With PBE, we obtain for AlInSb2 [No. 123] (remark: doubtful: it includes the strain energy of another functional's geometry) an energy of mixing ΔE_mix (reference states: InSb and AlSb, both in space group Fm-3m) of 35.65 meV atom⁻¹.
With PBEsol, we obtain for AlIn3Sb4 [Pm-3m] (remark: doubtful: the cell and its end members may not have kept one structure) an energy of mixing ΔE_mix (reference states: InSb and AlSb, both in space group Fm-3m) of 22.53 meV atom⁻¹.
With PET-OMat-S (machine-learned potential), we obtain for Al3InSb4 [Pm-3m] (remark: doubtful: the cell and its end members may not have kept one structure) an energy of mixing ΔE_mix (reference states: InSb and AlSb, both in space group Fm-3m) of 33.48 meV atom⁻¹.